{"formula": "hexagonal ordered GaSe0.5S0.5", "sg": "P-6m2, #187", "case": "[1-100] axis strained uniaxially by -2.4%", "xc": "PBE+D3(BJ)", "a [Å]": 3.635, "lattice constant c [Å]": 15.72, "calculated density [g/cm³]": 4.555, "average nearest-neighbor distance ⟨d_NN⟩ [Å]": 2.401, "min. Se–1NN distance [Å]": 2.443, "longest center-to-vertex distance in the Se coordination polyhedron [Å]": 2.455}